{"formula": "KBiO3", "sg": "Pn-3", "case": "neutral K vacancy (3-fold site), 60-atom cell, from the pure elements", "xc": "SevenNet-l3i5 (machine-learned potential)", "formation enthalpy [eV]": 3.82}
{"formula": "Hf3ZrRh2", "sg": "P4/mmm", "case": "neutral Zr-on-Hf antisite (13-fold site), 24-atom cell, from the pure elements", "xc": "PET-OMat-S (machine-learned potential)", "formation enthalpy [eV]": 0.05}
{"formula": "Ti2WRu", "sg": "P4/mmm, tetragonal", "case": "point defect V_W[0], relative to the pure elements, supercell of 32 atoms", "xc": "PET-MAD-S 1.6 (machine-learned potential)", "formation enthalpy [eV]": 2.01}
{"formula": "Au4AlP10", "sg": "R3m, rhombohedral", "case": "point defect V_P[0] (site 3 of 4), relative to the pure elements, supercell of 30 atoms", "xc": "rMS-RPBEl", "remark": "doubtful: it includes the strain energy of another functional's geometry", "formation enthalpy [eV]": 1.30}
{"formula": "Ca2PtGe2", "sg": "C2/m, monoclinic", "case": "point defect V_Ca[0] (11-fold site), relative to the pure elements, supercell of 30 atoms", "xc": "PBEsol", "formation enthalpy [eV]": 3.22}
{"formula": "Hf4MoC3N2", "sg": "R-3m, rhombohedral", "case": "point defect V_C[0] (next to 3 Hf and 3 Mo), relative to the pure elements, supercell of 30 atoms", "xc": "PBEsol", "formation enthalpy [eV]": 0.40}
{"formula": "Hf5ZrC3N3", "sg": "P3m1, trigonal", "case": "point defect H_i[0], relative to the pure elements, supercell of 36 atoms", "xc": "TM", "remark": "doubtful: it includes the strain energy of another functional's geometry", "formation enthalpy [eV]": 1.13}
{"formula": "Ga2AlN3", "sg": "C2221, orthorhombic", "case": "point defect H_i[0], relative to the pure elements, supercell of 48 atoms", "xc": "LDA", "remark": "doubtful: it includes the strain energy of another functional's geometry", "formation enthalpy [eV]": 2.67}